First-principles data

BaS (P63/mmc, no. 194), from an initial WZ structure; GGA-PBE; ΔEf: -2.0 eV/atom [lab value: BaS (NaCl type, Fm-3m): formation enthalpy -443.5 kJ/mol (298 K)]
Na2La2Zr3O10 (I4/mmm, no. 139); GGA-PBEsol; hole eff. mass (directional harmonic avg.): 1.355 mₑ
MnCr2S4 (C2/m, no. 12), -1.2% uniaxial deformation along [010]; revTPSS; net spin moment: 0.1 μ_B/atom [lab value: unstrained MnCr2S4 (spinel, Fd-3m): saturation moment per atom 0.181 μB (4.2 K, at 10 kOe)]
ordered Ge1.5Si1.5N4 (Pm, no. 6), -1.6% (001) biaxial strain; r2SCAN meta-GGA; distance from Ge to its farthest first-shell neighbor: 1.848 Å; out-of-plane strain ε⊥ for the (001) orientation: 1.202 %